Crystal  Space group  Case  Theory  Remark  Result  expt.
CoPdO₂ delafossite  -  -  PW91  doubtful  electronic DOS in a window of about ±0.2 eV centered on the Fermi energy 0.181 states/eV per atom; mean Fermi velocity ⟨vF⟩ 4.772 10⁵ m/s  -
TiSiC₂  P3m1, no. 156  Ta incorporated on the Ti sublattice (site 1 of 3), 1 out of 9  DFT-PBE  -  total magnetization of the cell 1 Bohr magnetons; largest atomic spin magnetic moment 0.081 Bohr magnetons  -
GaAg₂Li(110) slab  Fm3̄m, no. 225  slab thickness = 4.4 Å  DFT-PBE  doubtful  electronic DOS in a window of about ±0.2 eV centered on the Fermi energy 0.358 states/eV per atom  -
AlB2-type ZrB₂  -  Hf incorporated on the Zr sublattice, 1 out of 8  DFT-r2SCAN  -  electronic DOS in a window of about ±0.4 eV centered on the Fermi energy 0.091 states/eV per atom  -
Ni₄PtRuSi₆  I4̄2m, no. 121  -  DFT (LDA)  doubtful: the cell and its end members may not have kept one structure  formation energy referenced to the P4̄m2 phases of PtNi₂Si₃ and RuNi₂Si₃ -2.212 meV/atom  -
willemite-II Si₃N₄  -  -  rSCAN  -  computed widest band gap in the vicinity of the Fermi level 4.753 eV; computed E_LUMO − E_HOMO 4.753 eV  Si3N4 (amorphous): band gap 5.0 eV (stoichiometric)
CeO₂(100) slab  I4₁/amd, no. 141  slab thickness = 4.2 Å  revPBE+D3(BJ)  doubtful: it includes the strain energy of another functional's geometry  γ_surf 0.83 J m⁻²  CeO2 (Fm-3m): mean surface energy 0.86 J/m² (surface enthalpy, hydrated surface, averaged over facets, calorimetry on nanoparticles)
AlGa₂In₅P₈  Pm, no. 6  -  DFT-PBEsol  -  average volume per atom 23.4 Å3/atom  -
Pb5SSe2Te2  R3m  (010) surface, 8.8 Å film  DFT-PBEsol  -  valence band maximum below the vacuum level 4.77 eV  -
zinc-blende ZnSe  F-43m  (110) surface, 6.0 Å film  DFT-PBEsol  -  γ_surf 0.45 J m⁻²  surface energy 0.6 J/m² ((110) face, fracture energy, fracture experiments)
HfTiO4  -  (100) film, about 12 Å thick (on the ordered crystal's own axes), with Se for the outermost O  HSEsol  -  computed E_gap 2.26 eV  -
BiNbLi₂O₆  R3̄, no. 148  -  PBE0@PBE  -  computed lowest direct band-gap energy E_dir 3.616 eV  -